| Compound | Case | Theory | Remark | Result |
|---|---|---|---|---|
| the aqueous cleavage of the Ga-P bond of Ga(OH)2(H2O)-PH2 (a cluster model of GaP) by HF | 3 further explicit waters, etchant at 1 mol/L, a path on which the metal first binds the new group | PBE0-D3(BJ)/SMD//B3LYP-D4 | this method missed its lab check; in ωB97M-V/SMD it lies below a neighboring minimum, so is no barrier from that side; includes the metal's uptake of water; the metal may hold too few waters | Gibbs energy of the third transition state relative to the separated reactants (Ga-P breaks, 25 °C) -9.8 kJ/mol |
| Si–O bond cleavage by aqueous HF2⁻ in the low-k organosilicate cluster model Si(CH3)(OH)2-OH | explicit solvation by 3 further H2O, 1 mol dm⁻³ etchant, by an associative mechanism | LC-ωPBE-D3(BJ)/SMD//B3LYP-D4 | this method missed its lab check | Gibbs energy of the third transition state relative to the separated reactants (Si-O breaks, 25 °C) 48.9 kJ/mol; Gibbs energy of the product complex relative to the separated reactants (25 °C) 9.6 kJ/mol |
| Si-O hydrolysis of Si(OH)3-OSn(OH)3 (Sn silicate cluster) aided by H3PO4(aq) | explicit solvation by 3 further H2O, 1 mol dm⁻³ etchant, by an associative mechanism | PBE0-D3(BJ)/SMD//B3LYP-D4 | this method missed its lab check; in ωB97M-V/SMD it lies below a neighboring minimum, so is no barrier from that side; includes the metal's uptake of water; the metal may hold too few waters; forms with a further bridge, which can be much lower, were left out | Gibbs energy of the third transition state relative to the separated reactants (H transfer, 25 °C) 13.1 kJ/mol |
| the aqueous cleavage of the Ga-P bond of GaCl2(H2O)-PH2 (a cluster model of GaP) by HF | 3 further explicit waters, etchant at 1 mol/L, a path on which the metal first binds the new group | PBE0-D3(BJ)/SMD//B3LYP-D4 | this method missed its lab check; in ωB97M-V/SMD it lies below a neighboring minimum, so is no barrier from that side; includes the metal's uptake of water; the metal may hold too few waters | Gibbs energy of the third transition state relative to the separated reactants (Ga-P breaks, 25 °C) 0.6 kJ/mol |